Calculated properties

| Formula | Case | Method | Remark | Minimum segregation energy over all sites, relative to a substitutional site in bulk NiSi2 (negative if bound) [eV] |
|---|---|---|---|---|
| S substituting for Ni at the Σ5 (310)[001] symmetric tilt grain boundary in fluorite NiSi2 | one solute atom per 0.92 nm² | RPBE | not checked against measurements; the solute relaxes over 1 Å off that site | -2.23 |